DFT results

PBEsol run on NiZnGa₂ in No. 164, at 6 gigapascals finished: volume = 14.6 Å³/atom
PBEsol run on Ti₂NbTa₂C₅ in No. 160, -3% [0001] uniaxial strain, lateral dimensions fixed finished: mean distance to the nearest neighbour = 2.165 Å, shortest distance from Ti to its first shell of neighbours = 2.147 Å, longest distance from Ti to its first shell of neighbours = 2.157 Å
SCAN run on AuSn₈Sb in No. 21 (remark: doubtful: it includes the strain energy of another functional's geometry) finished: formation energy = 0.06 eV/atom
PBEsol run on PdInSi in No. 107 finished: volume = 17.5 Å³/atom
HSE06@PBE run on PbHgSe₂ in No. 8 finished: theoretical smallest direct gap = 1.452 eV
PBE run on Ga5P2As2Sb in R3m, -1.5% biaxial strain in the (0001) plane finished: volume = 23.2 Å³/atom
PBEsol run on InGaN₂ in No. 8, -0.5% uniaxial deformation along [010] finished: energy relative to the unstrained cell = 0.232 meV/atom, uniaxial stress, positive in tension = -1.000 GPa
PBE run on perovskite BaZrS₃, +3% biaxial strain parallel to (010) finished: hole mass (harmonic mean over directions) = 0.368 m_e
LDA run on Mg₂Sn₃S₄Se in No. 44 finished: formation energy = -0.86 eV/atom
PBE+D4 run on rock-salt CsBr, -4.5% biaxial strain parallel to (001) finished: volume = 44.8 Å³/atom
PET-OMAD-S (machine-learned potential) run on B2 ZrRu in Pm-3m, at 20 GPa (remark: without LO-TO splitting) finished: highest zone-center phonon = 225 cm-1
PBEsol run on BiSbSeTe₂, two-dimensional (2D) nanosheet, uniaxial strain of +3.2% in the sheet plane, transverse to the shortest primitive vector, no Poisson relaxation finished: electron effective mass = 0.09 m_e
PET-OMAD-S (machine-learned potential) run on PdAuSn₈ in No. 21 finished: volume = 24.1 Å³/atom
GLLB-SC run on SbI3 in P63, -3.6% uniaxial strain along [11-20] finished: electron effective mass = 0.48 m_e
PBEsol run on In₂CS in No. 160, -1% biaxial strain parallel to (0001) finished: energy relative to the unstrained cell = 2.522 meV/atom, mean in-plane stress, positive in tension = -1.888 GPa
r2SCAN run on Pb₃Mg₃S₂Se₄ in No. 99 (remark: doubtful) finished: electron effective mass = 0.23 m_e